Calculated properties

HISS predicts that an O dangling bond (backed by two Al) near the interface of amorphous Al2O3 on monolayer MoS2 (2.1 Å into the amorphous Al2O3 from interface 2, total charge 0, reaction: O-H → bare O + H on a nearby anion) (remark: one path at one site in one model; not checked against measurements) has an energy of the initial state relative to the neutral passivated site alone of 0.03 eV, an energy of the transition state relative to the neutral passivated site alone of 1.55 eV and an energy of the final state relative to the neutral passivated site alone of 1.06 eV.